DFT results

Calculations on Er2MgSi2 in P4/mbm with r²SCAN with HSE06's edges (remark: 4f levels left out) yield a Schottky barrier for electrons against GaN(10−10) by r2SCAN with HSE06's edges of 1.54 eV and a Schottky barrier for holes against GaN(10−10) by r2SCAN with HSE06's edges of 1.66 eV. With r²SCAN with HSE06's edges, we obtain for rock-salt NbC a Schottky barrier for electrons against GaN(10−10) by r2SCAN with HSE06's edges of 1.25 eV and a Schottky barrier for holes against GaN(10−10) by r2SCAN with HSE06's edges of 1.95 eV. With r²SCAN with HSE06's edges, we obtain for Zr2Si in I4/mcm a Schottky barrier for electrons against GaN(10−10) by r2SCAN with HSE06's edges of 0.96 eV and a Schottky barrier for holes against GaN(10−10) by r2SCAN with HSE06's edges of 2.24 eV.